Bi(HSeO3)(SeO3) (Cc) by hybrid DFT (HSE06) => calculated band-gap energy 4.88 eV
RbNa2NpO5 (Immm) by DFT (r2SCAN) => calculated band-gap energy 1.32 eV
orthorhombic BaMgS2 (Cmcm, no. 63) by hybrid DFT (HSE06) => calculated band-gap energy 3.22 eV
cubic Ce3SiCl3 (Pm-3m, no. 221) by hybrid DFT (HSE06) => calculated band-gap energy 0.00 eV
grandidierite MgAl3SiO6(BO3) by DFT (r2SCAN) => calculated band-gap energy 5.58 eV
rhombohedral RbNaGa2Br8 (R-3, no. 148) by hybrid DFT (HSE06) => calculated band-gap energy 4.79 eV
tetragonal KAcHfO4 (I4mm, no. 107) by hybrid DFT (HSE06) => calculated band-gap energy 5.29 eV
Ca2Ni2Zn (C2/c) by DFT (r2SCAN) => calculated band-gap energy 0.00 eV